DFT results

crystal  space group  case  expt.  theory  remark  result
Au4Ag  R-3m  (10-11) surface, 5.0 Å film  -  PET-OMat-S (machine-learned potential)  -  E<sub>surf</sub> 0.79 J m⁻²
V1 W2  -  (001) film, film thickness ~13 Å, {110}-oriented with respect to the parent cubic axes  -  DFT-PBEsol  -  E<sub>vac</sub> − E<sub>F</sub> 4.90 eV
pyrite iridium disulphide  -  Ru-for-Ir substitution (Ru<sub>Ir</sub>), 1 in every 8 substituted  -  DFT-PBE  -  substitution energy -0.66 eV
Ge3 La2 Ni4 Si1  No. 38  -  -  DFT-PBEsol  -  mixing enthalpy with respect to I4/mmm LaNi<sub>2</sub>Ge<sub>2</sub> and I4/mmm LaNi<sub>2</sub>Si<sub>2</sub> -2.571 meV atom⁻¹
Co2 Ir1  No. 164  (11-20)-oriented surface, 6.6 Å slab  -  DFT-PBE  -  E<sub>surf</sub> 2.42 J m⁻²
Cu3 Sn1  No. 194  Pb-for-Sn substitution (Pb<sub>Sn</sub>), 25% Pb doping  -  DFT-r2SCAN  -  density of states within about 0.4 eV of the Fermi energy 0.276 states/eV per atom
Al1 As1 In2 P2  No. 44  (100)-oriented surface, 8.3 Å slab  -  RPBE  -  calculated E<sub>g</sub> (direct) 1.540 eV
Ga1 In2 P3  No. 44  -  -  GLLB-SC  -  calculated E<sub>gap</sub> 1.77 eV
ordered Na<sub>0.5</sub>Li<sub>0.5</sub>Cl  No. 123  (110)-oriented surface, 10.7 Å slab  -  DFT-PBEsol  -  calculated E<sub>g</sub> (direct) 5.350 eV
zinc-blende BP  F-43m  Si substituting for P, 1 in 27  undoped BP (F-43m): band gap = 2.1 eV (indirect)  DFT (LDA)  -  calculated widest gap in the density of states around E<sub>F</sub> 1.070 eV; calculated HOMO-LUMO energy gap ΔE<sub>HL</sub> 0.000 eV
Hf4 S5 Se7 Zr2  -  sheet  -  RPBE  -  calculated E<sub>gap</sub> 0.71 eV
Ba1 Pb1 S1 Se1  No. 160  (11-20)-oriented surface, 4.5 Å slab  -  DFT-PBE  -  E<sub>surf</sub> 0.28 J m⁻²
Cl6 Cu1 Li5  No. 156  Cd-for-Li substitution (Cd<sub>Li</sub>) (site 2 of 5), 1 in every 15 substituted  -  DFT-PBE  -  a-axis length 3.948 angstrom; lattice parameter c 19.20 angstrom; average of the 4 shortest interatomic distances from the doping site 2.811 angstrom; volume change per atom 3.191 %
S1 Se1 Te2 Zn4  No. 111  -  -  PET-OMAD-S (machine-learned potential)  -  mixing enthalpy with respect to P-4m2 Zn<sub>2</sub>SeTe and P-4m2 Zn<sub>2</sub>STe 0.917 meV atom⁻¹
Ge4S7Se  R3m  -  -  DFT-PBE  -  calculated HOMO-LUMO energy gap ΔE<sub>HL</sub> 0.017 eV
Ga2 Nb1 Ti1  No. 47  -  -  DFT-r2SCAN  doubtful: it includes the strain energy of another functional's geometry  E<sub>form</sub> -0.42 eV per atom